Q: What does DFT (PBE) give for NiPdGe2 [P21/m]?
A: The volume per atom is 15.2 Å³/atom.

Task: estimate the PET-OMat-S (machine-learned potential) result for CdHgSe2 [P-4m2].
Answer: elastic stiffness coefficient c44 20.93 GPa, isotropic Poisson ratio (VRH) 0.350, aggregate compressional wave velocity VP 3.081 km/s, polycrystalline transverse sound velocity 1.480 km/s and Debye temperature from elastic constants 158.7 K